First-principles data

Compound & System & Theory & Remark & rms EPR linewidth ΔB_rms (whole pattern, In, Ga and H hyperfine structure) [mT] & RMS field spread σB of the whole In, Ga and H EPR hyperfine pattern about its center of gravity (largest single-nucleus contribution excluded) [mT] & Spin PR (fraction of the ~170-atom supercell) \\
\hline
low-density amorphous structure of InGaZnO4 at 5.24 grams per cubic centimetre & O vacancy (charge +1; the missing O was bonded to 2 Ga and 1 Zn; nearest metals Ga at 1.8 Å, Ga at 1.8 Å, Zn at 2.2 Å, Ga at 3.2 Å and In at 3.4 Å) & r²SCAN & not checked against measurements; a learned potential made the glass; this form is never the stable one in HSE06 & 54.2 & 22.6 & 0.052 \\